I⁺ production in the gas phase through e⁻ + IF → I⁺ + F + 2e⁻; B2GP-PLYP-D3(BJ)//ωB97X-D3(BJ) (remark: not checked against measurements); thermodynamic threshold energy at 0 K 12.86 eV
gaseous HfMe3⁻, singlet, anion of: trimethylhafnium; ωB97X-D3(BJ); q_Hirshfeld(Hf) 0.15 e; Hirshfeld group charge of each methyl ligand -0.38 e
tetragonal P42/nmc Hf0.5Zr0.5O2, clamped to the polar phase's (001) plane at +1% biaxial strain, in its own lowest orientation, one quasi-random Hf16Zr16O64 cell; GGA-PBEsol (remark: not checked against measurements); shortest cell edge in the pseudocubic setting 5.032 angstrom; pseudocubic lattice parameter b_pc, with a_pc ≤ b_pc ≤ c_pc 5.085 angstrom; longest cell edge in the pseudocubic setting 5.295 angstrom
monoclinic (P21/c) Hf0.5Zr0.5O2 with Mg on 6.25% of the cation sites and compensating vacancies on 3.12% of the O sites, stress-free, one quasi-random Hf15Zr15Mg2O62 cell; DFT-LDA; average clamped static dielectric constant 17.6; ε_min^S (static, smallest principal value) 15.2; intermediate principal static κ at fixed strain 18.3; largest principal static ε_r at constant strain 19.3
one Rh atom on free-standing monolayer 1T-TiS2 with two S vacancies, one in each face and as close as they can be, at its deepest site; r2SCAN+rVV10; d_⊥ from the sheet mid-plane 0.69 angstrom; Bader charge of Rh -0.28 e; m_Hirshfeld(Rh) 0.02 μB; total spin moment M_tot 3 μB; shortest Rh–S distance d_min 2.30 angstrom; shortest Rh–Ti distance d_min 2.38 angstrom
hawleyite (cadmium monosulfide), antimony-for-cadmium substitution (Sb_Cd); r²SCAN; QTAIM charge of the Sb atom with the defect in the +3 charge state 1.70 e; QTAIM charge of the Sb atom with the defect in the +2 charge state 1.42 e; QTAIM charge of the Sb atom with the defect in the +1 charge state 1.26 e
amorphous In-Ga-Zn oxide (In:Ga:Zn = 1:4:1), O atom (of a hydroxyl; neighbours Ga at 1.86 Å (which has 4 O), In at 2.11 Å (5 O); H at 0.994 Å; 0.99 Å from the defect) at interstitial H (charge -1; as a hydroxyl; nearest metals Ga at 2.4 Å, In at 2.4 Å, Ga at 2.6 Å, Ga at 2.7 Å and Ga at 3.3 Å); r2SCAN ΔSCF (remark: a learned potential made the glass; metals trap two of the electrons, and in HSE06 such forms are almost never as stable as charge +1; includes a lasting rearrangement of the glass; without the cell's charged background, about 0.2 eV higher per unit of positive charge); XPS chemical shift ΔE_b of the O 1s level relative to its mean in the defect-free film 1.38 eV
the aqueous cleavage of the Hf-O bond of Hf(OH)3-OZr(OH)3 (a cluster model of doped or mixed HfO2) by HF2⁻, 3 further explicit waters, etchant at 1 mol/L, an alternative to the lowest path found, a path on which the metal first binds the new group; r2SCAN-D4/SMD//B3LYP-D4 (remark: this method missed its lab check; the metal has fewer neighbors than in many solids, so may react far more easily than its film; the metal may hold too few waters; ωB97M-V's barriers on metals are below measured ones; forms with a further bridge, which can be much lower, were left out); maximum Gibbs energy rise from the reactants or any minimum to a later transition state at 25 °C 60.9 kJ mol⁻¹
the aqueous cleavage of the Si-O bond of Si(OH)2-O in the ring Si(OH)2O(SiH2O) (a cluster model of strained SiO2) by acid hydrolysis with H3O⁺, 3 further explicit waters, etchant at 1 mol/L, an alternative to the lowest path found, associative path; r2SCAN-D4/SMD//B3LYP-D4 (remark: this method missed its lab check; probably too high, as the hydronium must stay beside the bond); maximum Gibbs energy rise from the reactants or any minimum to a later transition state at 25 °C 45.9 kJ mol⁻¹
monoclinic InGaZnO4 (indium gallium zinc oxide) in P2/m, #10, interstitial nitrogen atom (N_i), Ga and Zn ordered in rows, charge +3, atom: In with 6 O at 2.09 to 2.37 Å and 1 N at 2.33 Å, 2.3 Å from the defect; r2SCAN ΔSCF (remark: such values missed their lab check, which had only other elements); In 3d XPS chemical shift vs. the equivalent site in the defect-free crystal 0.98 eV; In 3d binding energy minus its site-averaged value in the defect-free lattice 0.95 eV; initial-state contribution to the In 3d core-level shift relative to the same site in the perfect crystal 1.02 eV; ΔE_B(In 3d) due to final-state effects (vs. the same site in the pristine host) -0.04 eV
MoO(OH)⁺ → Mo(OH)⁺ + O (gas phase); ωB97M-V//ωB97X-D3(BJ) (remark: not checked against measurements; unsure, as CCSD(T) disagrees); reaction energy for dissociation at 0 K 6.04 eV
CNC(CH3)NCO* fragmentation step giving CH3C(N)NC* + CO* on an Ir(111) slab; rev-vdW-DF2; d_TS(N-C), breaking bond 2.06 angstrom; ν_imag of the transition state (magnitude, slab frozen) 291 1/cm; transition-state net Bader charge of the adsorbate -0.71 e; ΔE_ZPE‡ for the forward reaction -0.07 eV
germanium-doped InAs (F-43m) with a dopant concentration of 5.6×10²⁰ atoms/cm³ (3.12% of the indium replaced), periodic array of neutral dopants, at the undoped r2SCAN+rVV10 lattice, no spin-orbit coupling; HSE06 on r2SCAN geometries (remark: not checked against measurements); shift with doping of the lowest-lying state of the split conduction band minimum (CBM) -0.198 eV; spectral weight (split conduction band edge, lowest level) 89 %; conduction band edge shift ΔE_c on doping (second-lowest split level) 0.795 eV; spectral weight of the second-lowest CBM-derived level 8 %
amorphous Si3N4 surface with 4.3 NH2 nm⁻² and 4.3 NH nm⁻², reaction [C2H3O2]* + Hf(NEtMe)4 → NEtMe* + [C2H3O2]Hf(NEtMe)3 (Hf(NEtMe)4 = tetrakis(ethylmethylamido)hafnium) at a full inhibitor layer of acetic acid (bound by AcOH + NH2* → C2H3O2* + NH3; 4.3 per nm²), less one molecule per cell,, 1.16 nm² cell, gas at 10 Pa; transition-state theory on rev-vdW-DF2//r2SCAN+rVV10 (remark: not checked against measurements; crowded by its periodic images; from a constrained structure, not a true saddle; its edge-sharing tetrahedra may be unusually reactive; one patch of a glass that a learned potential made; the slab has a lower form; with estimated vibrations); log10 of the surface reaction rate constant relative to the adsorbed state, k in s⁻¹, T = 250 °C -8.2
L12 zirconium trialuminide; r2SCAN + spin-orbit coupling + Boltzmann transport (remark: the same calculation in r2SCAN missed its lab check); phonon contribution to the electrical resistivity at 295 K 9.87 μΩ cm; phonon contribution to the electrical resistivity at 373 K 13.0 μΩ cm; phonon contribution to the electrical resistivity at 673 K 24.7 μΩ cm
cubic Cu (copper) in Fm-3m, #225, nitrogen interstitial migration; r2SCAN+rVV10 + harmonic transition-state theory on rescaled r2SCAN geometries and vibrations (remark: the same calculation in r2SCAN missed its lab check on diffusivities); log₁₀[D(100 °C)/(m² s⁻¹)] -20.9; log₁₀[D(400 °C)/(m² s⁻¹)] -14.1; log₁₀[D(800 °C)/(m² s⁻¹)] -10.9; effective activation energy of diffusivity, −k_B d(ln D)/d(1/T), at 400 °C 1.15 eV; log₁₀[D₀/(m² s⁻¹)] at 400 °C -5.5
amorphous WO3 with 4.1 OH per nm² (a model of tungsten's native oxide) versus methylated amorphous SiO2 (a model of SiOCH), with 2.8 Si-CH3 and 1.4 OH per nm², initial uptake of tricarbonyl(2,3-dimethylbutadiene)ruthenium with no inhibitor, precursor at 10 Pa; transition-state theory on rev-vdW-DF2//r2SCAN+rVV10 (no better than guessing on published processes) (remark: this method missed its lab check on sticking probabilities; first steps on ideal surfaces, not a film's selectivity; one patch of a glass that a learned potential made; the limits are for a further step that takes 1 s or no time; the slab may have a lower form; this approach missed its lab check on selectivity; uptake on SiOCH may be too low; uptake on oxidised W may be too low); lower bound of log10 of the oxidized-W-to-SiOCH uptake-rate ratio at 150 °C 1.8; lower bound of log10 of the oxidized-W-to-SiOCH uptake-rate ratio at 250 °C -1.2; lower bound of log10 of the oxidized-W-to-SiOCH uptake-rate ratio at 350 °C -1.4; upper limit of log10 of the uptake rate on oxidised W over that on SiOCH at 150 °C 8.3; upper limit of log10 of the uptake rate on oxidised W over that on SiOCH at 250 °C 9.1; upper limit of log10 of the uptake rate on oxidised W over that on SiOCH at 350 °C 8.2
detachment of C2H5 from surface-bound Ru(C2H5), with both C2H5 and Ru staying adsorbed, on Ru(10-11); rev-vdW-DF2 (remark: an earlier saddle may be higher); d_TS(Ru-C), breaking bond 2.72 angstrom; ν_imag of the transition state (magnitude, slab frozen) 102 1/cm; transition-state net Bader charge of the adsorbate -0.21 e; ΔE_ZPE‡ for the forward reaction -0.05 eV
cubic nickel boride (Ni23B6) in Fm-3m, #225; rev-vdW-DF2 (remark: not checked against measurements); formation free energy at 200 °C including harmonic vibrational contributions -0.203 eV atom⁻¹; formation free energy at 300 °C including harmonic vibrational contributions -0.205 eV atom⁻¹; formation free energy at 400 °C including harmonic vibrational contributions -0.207 eV atom⁻¹
m-phase Hf0.5Zr0.5O2 (P21/c) with a tin content of 18.8% of all cations, stress-free, one quasi-random Hf13Zr13Sn6O64 cell; GGA-PBEsol (remark: not checked against measurements); energy difference from the polar Pca2_1 phase, E − E(Pca2_1) -40.1 meV per formula unit
amorphous In-Ga-Zn-O (In:Ga:Zn = 2:1:1), O atom (bonded to 1 In, 1 Ga and 1 Zn; 3.82 Å from the defect) at interstitial H (charge -1; as a hydroxyl; nearest metals In at 2.6 Å, Zn at 2.6 Å, In at 2.6 Å, In at 2.6 Å and Zn at 2.7 Å); r²SCAN (remark: such values missed their lab check; a learned potential made the glass; it may ionize in a larger cell; metals trap two of the electrons, and in HSE06 such forms are almost never as stable as charge +1); ¹⁷O C_Q 5.57 MHz; EFG tensor asymmetry 0.23
clean W(110), O atom (bonded to Ru) of intact adsorbed RuO4, coverage 0.88 per nm²; r2SCAN on r2SCAN+rVV10 geometries (remark: partly dissociated, with a bond stretched by over 18%; at best metastable, as a reacted form is lower); Bader charge on O in the ground state -0.61 e
S-substituted monoclinic HfO2(-111) (6.9 O/nm² replaced, initially bare surface), reaction O(surface) + 1/2 S2(g) → S(surface) + 1/2 O2(g), 1.31 nm² cell; r2SCAN+rVV10 (remark: not checked against measurements; a rebuilt layer, which a real surface needn't reach); mean reaction energy between zero coverage and this coverage 1.96 eV
an isolated pair of neutral Si and Cd atoms, lowest electronic state found, classical scattering by the repulsive part of the potential, by centre-of-mass energy; scalar-relativistic PBE0 (remark: not checked against measurements); diffusion cross-section Q⁽¹⁾ at E = 100 eV 3.77 Å²; diffusion cross-section Q⁽¹⁾ at E = 300 eV 2.33 Å²; diffusion cross-section Q⁽¹⁾ at E = 1000 eV 1.18 Å²; diffusion cross-section Q⁽¹⁾ at E = 3000 eV 0.567 Å²